We ran GGA-PBEsol on a sheet of SnSSe (remark: doubtful) and found that its E$_{vac}$ − E$_{CBM}$ is 5.39 eV.
When an ultrathin sheet of W$_{2}$Se$_{3}$S (Cm) (1 layer) is calculated with PBE+D3(BJ), the E$_{vac}$ − E$_{CBM}$ is 3.51 eV.